According to MEAM (force field), the (100) tetragonal Pt4Cu3 surface (space group I4/mmm, #139) (d_slab = 6.8 Å) has a surface energy σ of 1.72 J m-2. According to SevenNet-0 (machine-learned potential), the (110) monoclinic Lu2Zr2O7 surface (space group C2/m, #12) (d_slab = 5.4 Å) has a surface energy σ of 1.05 J m-2.